First-principles data

## Ni3IrZr2Si4 (space group P-4m2, tetragonal), neutral H_i, 40-atom cell
HSE06 results
N(E) within ~0.4 eV of EF: 0.289 states/eV per atom

## Cs2MgCrH6 (space group P-3m1)
revTPSS results
highest spin moment of any atom: 1.944 μB

## vanadium monoselenide (space group Cmcm, orthorhombic), Mo_V, 1 in 16
mBJ results
total spin moment per cell: 1 μB
highest spin moment of any atom: 2.433 μB

## In3P2As (space group P-4m2), Sn substituting for In (site 2 of 3), 1 in 24
PBEsol results
computed HOMO-LUMO energy gap ΔEHL: 0.000 eV

## NbTa11Se48I4 (space group P2, monoclinic)
PBEsol results
bulk modulus: 23 GPa

## CoYSb2 (space group P4/nmm, tetragonal)
MACE-MPA-0 (machine-learned potential) results
Voigt–Reuss–Hill shear modulus: 41.04 GPa
isotropic Young's modulus in the Voigt–Reuss–Hill (VRH) scheme: 104.6 GPa
elastic stiffness constant C11: 137.7 GPa
elastic stiffness constant C12: 60.23 GPa
elastic stiffness constant C13: 48.03 GPa
elastic stiffness constant C33: 114.0 GPa

## wurtzite cadmium telluride, neutral Cd_Te, 36-atom cell
r2SCAN results
average outward displacement of the defect's nearest neighbors: 0.013 Å
largest displacement of a host atom: 0.097 Å

## α-quartz SiO2 (space group P3221), Li substituting for Si, 8.33% Li
HSE06 results
computed largest gap near EF: 4.745 eV
computed HOMO-LUMO energy gap ΔEHL: 1.326 eV
total spin moment per cell: 3 μB
highest spin moment of any atom: 0.709 μB
experimental value: undoped SiO2 (quartz, P3121): band gap 9.0 eV (approximate)

## RuMnNbTi (space group P4mm, tetragonal), substitutional vanadium impurity at the Mn site, 1 in 8
BEEF-vdW results
remark: doubtful: it includes the strain energy of another functional's geometry
substitution energy E_sub: 0.54 eV

## Ag2Cu3, (101) film, about 8 Å thick, with Ti for the outermost Ag
HSE06 results
N(E) within ~0.2 eV of EF: 0.331 states/eV per atom
DOS spin polarization near EF: 6.91 %
highest spin moment of any atom: 1.608 μB

## rubidium hexafluororuthenate(V) (space group R-3m, rhombohedral), (11-20) surface, 11.7 Å film
HSE06 results
mean nearest-neighbor separation: 1.994 Å
distance between the top and bottom atomic planes of the slab: 10.52 Å
minimum atomic pair distance r_min: 1.841 Å

## IrWNb6 (space group Amm2, orthorhombic), Sn_Nb (site 2 of 4), 16.7% Sn
HSE06 results
N(E) within ~0.4 eV of EF: 0.543 states/eV per atom